First-principles data

step with initial state cyclo[C(C(C)(CH))CHCHC(CH₂)CHCH]* and final state cyclo[C(C(C)₂)CHCHC(CH₂)CHCH]* + H* on Ru (0001) by optB88-vdW//rev-vdW-DF2 (remark: the same calculation in rev-vdW-DF2 missed its lab check) => activation barrier relative to the adsorbed reactant 0.54 eV